Calculated properties

Compound, Symmetry, System, Method, Formation energy at the VBM for charge state 0 [eV], Formation energy at the VBM for charge state -1 [eV]
MgCdSn2As4, I-4, "Li on the Mg site (LiMg), at the allowed chemical potentials that minimize its formation energy", r2SCAN+rVV10 with HSE06 band edges, 0.95, 0.97